Simulation summary

compound	symmetry	case	method	remark	result
CaMg4Ag2	P42/mnm	(001) surface, 9.1 Å film	HSE06	doubtful: it includes the strain energy of another functional's geometry	specific surface energy 0.79 J/m2
VHfO4	P21/c	-	r2SCAN	-	heat of formation -3.12 eV per atom
Hg4CdS2Se3(100) slab	Imm2	d_slab = 4.3 Å	PBEsol	-	calculated minimum direct band gap 1.154 eV
Sr2SnSb2	P4/mbm	(100) surface, 16.4 Å film	r2SCAN	-	nearest-neighbor distance averaged over all atoms 3.105 Å; film thickness measured between the outermost atomic centers 15.01 Å; shortest nearest-neighbor distance 2.851 Å